{"formula": "Nd2Bi3SbO8I2", "sg": "I4mm", "xc": "SevenNet-0 (machine-learned potential)", "GH [GPa]": 23.52, "Hill Young's modulus EH [GPa]": 61.31, "highest Γ-point phonon frequency of the simulation cell [cm-1]": 520.0, "mixing enthalpy with respect to P4/mmm NdBi2O4I and P4/mmm NdSb2O4I [meV atom⁻¹]": -10.08, "Poisson's ratio νH in the Hill approximation": 0.303, "longitudinal sound speed in the polycrystalline material [km/s]": 3.311}
{"formula": "trigonal intermetallic Ti3TaSn2", "sg": "P-3m1", "xc": "SevenNet-l3i5 (machine-learned potential)", "GH [GPa]": 24.46, "Hill Young's modulus EH [GPa]": 68.53, "stiffness matrix element C11 [GPa]": 175.2, "stiffness matrix element C12 [GPa]": 129.2, "stiffness matrix element C13 [GPa]": 67.52, "stiffness matrix element C33 [GPa]": 169.8}
{"formula": "monoclinic BaAg2SiSe2Te2", "sg": "C2", "xc": "SevenNet-l3i5 (machine-learned potential)", "GH [GPa]": 9.96, "Hill Young's modulus EH [GPa]": 26.56, "Poisson's ratio νH in the Hill approximation": 0.334, "longitudinal sound speed in the polycrystalline material [km/s]": 2.687, "transverse acoustic velocity vT in polycrystalline form [km/s]": 1.342, "ΘD (elastic) [K]": 144.5}
{"formula": "LiTaIrAl", "sg": "F-43m", "xc": "PET-MAD-S 1.6 (machine-learned potential)", "GH [GPa]": 93.02, "Hill Young's modulus EH [GPa]": 239.0, "stiffness matrix element C11 [GPa]": 258.3, "stiffness matrix element C12 [GPa]": 148.5, "stiffness matrix element C44 [GPa]": 132.4, "Poisson's ratio νH in the Hill approximation": 0.285}
{"formula": "monoclinic Ag2Al2SeS3", "sg": "C2", "xc": "PET-OMat-S (machine-learned potential)", "GH [GPa]": 19.15, "Hill Young's modulus EH [GPa]": 51.94, "highest Γ-point phonon frequency of the simulation cell [cm-1]": 416.3, "mixing enthalpy with respect to I-42d AgAlS2 and I-42d AgAlSe2 [meV atom⁻¹]": 3.501, "Poisson's ratio νH in the Hill approximation": 0.356, "longitudinal sound speed in the polycrystalline material [km/s]": 4.566}
{"formula": "triclinic Te5S", "sg": "P1", "xc": "PET-OMAD-S+D3(BJ) (machine-learned potential)", "GH [GPa]": 14.75, "Hill Young's modulus EH [GPa]": 39.69, "highest Γ-point phonon frequency of the simulation cell [cm-1]": 189.3, "Poisson's ratio νH in the Hill approximation": 0.345}
{"formula": "monoclinic K2LiBP2", "sg": "C2/m", "xc": "r2SCAN", "GH [GPa]": 12.58, "Hill Young's modulus EH [GPa]": 32.14, "Poisson's ratio νH in the Hill approximation": 0.278, "longitudinal sound speed in the polycrystalline material [km/s]": 4.791, "transverse acoustic velocity vT in polycrystalline form [km/s]": 2.658, "ΘD (elastic) [K]": 303.3}
{"formula": "AgIn2AsTe2", "sg": "I-4m2", "xc": "r2SCAN", "GH [GPa]": 17.24, "Hill Young's modulus EH [GPa]": 46.03, "Poisson's ratio νH in the Hill approximation": 0.335, "longitudinal sound speed in the polycrystalline material [km/s]": 3.471, "transverse acoustic velocity vT in polycrystalline form [km/s]": 1.730, "ΘD (elastic) [K]": 181.9}